Task: estimate the r²SCAN result for LiMgIn2 (I4/mmm).
Answer: E_form -0.2 eV/atom

Task: estimate the r2SCAN+rVV10 result for K2SnTe5 (No. 140).
Answer: E_form -0.6 eV/atom

Q: What does optB86b-vdW give for SrMg4Sb2Te2 (R-3m)?
A: The E_form is -0.8 eV/atom.

Task: estimate the r2SCAN+D4 result for PtHfSe2S2 (No. 166).
Answer: E_form -1.1 eV/atom